First-principles data

Task: estimate the r2SCAN+rVV10 result for Bi4Sr8OF2 in I4/mmm.
Answer: bulk modulus 43 GPa

Task: estimate the r2SCAN meta-GGA result for Fe2CoAlC (iron cobalt aluminum carbide) in P4/mmm.
Answer: bulk modulus 171 GPa

Task: estimate the r2SCAN meta-GGA result for CaPt2O4 in P42/mmc.
Answer: bulk modulus 93 GPa

Task: estimate the r2SCAN meta-GGA result for CaSiF6 in Fm-3m.
Answer: bulk modulus 70 GPa